Simulation summary

InGaAlP3 [Cm]; SevenNet-0+D3(BJ) (machine-learned potential); B<sub>0</sub> 81 GPa
Ag1 In3 Ni1 [#156]; PBE; B<sub>0</sub> 66 GPa
Fe1 Ni2 Pt1 [#47]; PET-OMat-S (machine-learned potential); B<sub>0</sub> 188 GPa
Au1 K1 O1 Rb2 [#123]; PBEsol; B<sub>0</sub> 20 GPa
CoNi2 [P-3m1]; MEAM (force field); B<sub>0</sub> 209 GPa
ordered AlP<sub>0.5</sub>As<sub>0.5</sub> [#160]; MACE-MPA-0 (machine-learned potential); B<sub>0</sub> 91 GPa
ordered AlAs<sub>0.75</sub>P<sub>0.25</sub> [#215]; LDA; B<sub>0</sub> 79 GPa
As1 In6 P4 Sb1 [#21]; GFN1-xTB (tight binding); B<sub>0</sub> 61 GPa
ordered Mg<sub>0.25</sub>Cd<sub>0.25</sub>Zn<sub>0.5</sub>O [#121]; WC; B<sub>0</sub> 131 GPa
Y4AsO4Cl [P2/m]; SevenNet-l3i5+D3(BJ) (machine-learned potential); B<sub>0</sub> 106 GPa
ordered Cs<sub>0.5</sub>Rb<sub>0.5</sub>Cl [#123]; PBEsol; B<sub>0</sub> 16 GPa
ordered InP<sub>0.5</sub>As<sub>0.5</sub> [#115]; SevenNet-0 (machine-learned potential); B<sub>0</sub> 50 GPa
defect chalcopyrite ZnIn<sub>2</sub>Se<sub>4</sub>; LDA; B<sub>0</sub> 39 GPa
Sn3PbGe4Si4 [Cm]; MACE-MPA-0 (machine-learned potential); B<sub>0</sub> 59 GPa
As3 Ga6 N1 P2 [#157]; PET-OMat-S (machine-learned potential); B<sub>0</sub> 74 GPa
Co1 Fe3 Ni2 [#12]; SevenNet-0 (machine-learned potential); B<sub>0</sub> 138 GPa
As1 In3 P2 [#119]; MACE-MPA-0 (machine-learned potential); B<sub>0</sub> 64 GPa
Al3 Ge3 H3 Pb1 Sr2 [#146]; PET-MAD-S 1.6 (machine-learned potential); B<sub>0</sub> 46 GPa
La1 Sc7 [#187]; PET-OMat-S (machine-learned potential); B<sub>0</sub> 47 GPa
Ge3Sn2SiN8 [Pm]; PET-MAD-S 1.6 (machine-learned potential); B<sub>0</sub> 169 GPa
Ga2 In1 N9 Sc6 [#162]; PET-OMat-S+D3(BJ) (machine-learned potential); B<sub>0</sub> 203 GPa
Sb2ScFeO6 [R3m]; SevenNet-0 (machine-learned potential) (remark: not the ground state); B<sub>0</sub> 69 GPa
Cr1 Hf1 N3 Ti1 [#107]; MACE-MPA-0 (machine-learned potential); B<sub>0</sub> 224 GPa
B2 Co1 Ni1 [#38]; PBE; B<sub>0</sub> 278 GPa
C1 S1 Ti1 Zr1 [#160]; PET-MAD-S 1.6 (machine-learned potential); B<sub>0</sub> 161 GPa
ordered Ga<sub>0.2</sub>Al<sub>0.8</sub>As<sub>0.2</sub>P<sub>0.8</sub> [#82]; GFN1-xTB (tight binding); B<sub>0</sub> 69 GPa
NbMoN2 [P3m1]; PET-MAD-S 1.6 (machine-learned potential); B<sub>0</sub> 262 GPa
Co2PdNiGe4 [Pm]; PET-OMat-S (machine-learned potential); B<sub>0</sub> 141 GPa
Cu2InGaO4 [P-3m1]; PBEsol; B<sub>0</sub> 150 GPa
In3Ga2P2As3 [R3m]; PBEsol; B<sub>0</sub> 64 GPa
ordered In<sub>0.5</sub>Ga<sub>0.5</sub>S [#186]; rVV10; B<sub>0</sub> 32 GPa
In3Al2P3As2 [Cm]; PET-OMat-S (machine-learned potential); B<sub>0</sub> 62 GPa